First-principles data

Compound & Symmetry & System & Theory & Remark & Fraction of the island perimeter made up of open steps along [11$\bar{2}$] [%] \\
\hline
Cu & #225 & large two-dimensional adatom island on the (111) face, unreconstructed surface, 2D Wulff shape, T = 0 K, steps included: close-packed A-type (square microfacet), close-packed B-type (triangular microfacet), open along [11$\bar{2}$] & GGA-PBEsol & the same calculation in r2SCAN+rVV10 missed its lab check & 1 \\